trigonal Ba3P2S8 [No. 164] was studied in r2SCAN+rVV10 shifted to the HSE06 gap, where its refractive index for 589 nm light polarised normal to the c axis equals 2.30 and its refractive index nc at 589 nm equals 2.35. C4H7LiO6 [P21/c] was studied in r2SCAN+rVV10 shifted to the HSE06 gap, where its refractive index nb at 589 nm equals 1.45, its refractive index at 589 nm nearly parallel to a* equals 1.62 and its RI at 589 nm (4° from the c axis) equals 1.88. Bi3PoCl7 [P3m1] was studied in r2SCAN shifted to the HSE06 gap + SOC, where its refractive index for 589 nm light polarised normal to the c axis equals 3.63 and its refractive index nc at 589 nm equals 2.62. monoclinic C4H6O2N2 [No. 14] was studied in r2SCAN+rVV10 shifted to the HSE06 gap, where its index of refraction at 589 nm along a principal axis tilted 39° from a equals 1.53, its RI at 589 nm (44° from the c axis) equals 1.73 and its refractive index nb at 589 nm equals 1.85.